{"compound": "MgZn2Se3", "space_group": "#119", "method": "PBEsol", "remark": "without LO-TO splitting", "highest phonon wavenumber at q = 0 (without LO–TO splitting) [cm⁻¹]": 320}